Calculated properties

Calculations on Ca₅Fe₂N₆ [#15] with r2SCAN meta-GGA yield a formation energy of -0.8 eV atom⁻¹.

With r2SCAN meta-GGA, we obtain for NaSrOsTcO₆ [#146] a shear modulus of 74 GPa and a Young's modulus E of 195 GPa.

With r2SCAN meta-GGA, we obtain for Ba₂Bi₂OSe₄ [#123] a V/N of 29 A^3/atom.

Calculations on HfSbPS₆ [#4] with r2SCAN+rVV10 yield a total magnetic moment per atom of 0.0 μB per atom.

Experimentally, AlPO4 (phase not stated) has an optical gap of 8.1 eV. With DD-RSH-CAM, we obtain for AlPO4 [Pm] a calculated energy band gap of 10.4 eV.

With r2SCAN+rVV10, we obtain for Ni₃InP₅ [#31] a V/N of 15 A^3/atom.

With r2SCAN+rVV10, we obtain for Bi₃S₅ [#1] a crystallographic density D_x of 6.52 g cm⁻³, an energy above the lowest-energy combination of other phases of 13 meV per atom and a cohesion energy of 3.29 eV atom⁻¹.

Calculations on B₂AsP [#122] with diffusion Monte Carlo on cohesion (with LDA's fixed nodes, against r2SCAN+rVV10) yield a cohesive energy correction ΔE_coh from diffusion quantum Monte Carlo of -0.19 eV atom⁻¹.

With r2SCAN+rVV10, we obtain for SnWO₃ [#2] a formation energy of -1.8 eV atom⁻¹.

With r2SCAN meta-GGA, we obtain for the (1 0 2) face of CdGa₆GeAs₈ [#111] a surface energy γ of 0.7 J m⁻².

With r2SCAN+rVV10, we obtain for Ta₃Bi₅ [#123] a formation energy of 0.1 eV atom⁻¹.

Calculations on CdCr3S4 [Pmn21] with HSE06 hybrid DFT yield a calculated smallest direct gap of 1.44 eV.